NiCu2Zn5 (space group I4/mmm) | r²SCAN | calculated Eg 0.00 eV
wolframite-type InVO4 (space group P2/c) | GW (G0W0 from r2SCAN) | calculated Eg 2.96 eV
cobalt arsenide sulfide (space group Pmn2_1) | HSE06 | calculated Eg 0.82 eV [expt.: CoAsS (cobaltite, Pca21): band gap 0.6 eV (298 K)]
Cs3K3MgF8 (space group R-3m) | HSE06 | calculated Eg 6.59 eV